Simulation summary

BiScS3 in R3c / perturbation theory (r2SCAN) / electronic permittivity, as AMSET was given it 9.4
MoTeS in P-3m1 / perturbation theory (r2SCAN) / electronic permittivity, as AMSET was given it 14.2
BiSbTeSe2 in R3m / perturbation theory (r2SCAN) / electronic permittivity, as AMSET was given it 21.1
cadmium indium sulfide (CdIn2S4) in Fd-3m / perturbation theory (r2SCAN) / electronic permittivity, as AMSET was given it 6.3
ordered CuGa0.5Al0.5Te2 in I-4, temperature: 900, bands: hse06, carriers: electrons, doping: 19 / perturbation theory (r2SCAN) / electronic permittivity, as AMSET was given it 10.0
aluminum monosulfide (AlS) in R3m / perturbation theory (r2SCAN) / electronic permittivity, as AMSET was given it 5.1
BaTeS3 in Pnma / perturbation theory (r2SCAN) / electronic permittivity, as AMSET was given it 5.9
InSbSe3 in P21/m / perturbation theory (r2SCAN) / electronic permittivity, as AMSET was given it 13.8
LaVN3 in P1 / perturbation theory (r2SCAN) / electronic permittivity, as AMSET was given it 10.4